DFT results

Task: estimate the DFT (r2SCAN) result for CaMgO2 [Pmn21].
Answer: computed band gap 4.00 eV

Task: estimate the HSE06+D3 result for ScHf(CN2)2N [P-1].
Answer: computed band gap 3.72 eV